DFT results

compound & space group & method & remark & abs(E$_{FM}$ − E(lowest non-FM order)) in the RPA [meV per magnetic atom] \\
\hline
SrNi2(AsO4)2 & R-3 & derived from the RPA on the spins' coupling (on r2SCAN+U's orbitals) & too small to rank the orders & 3.3 \\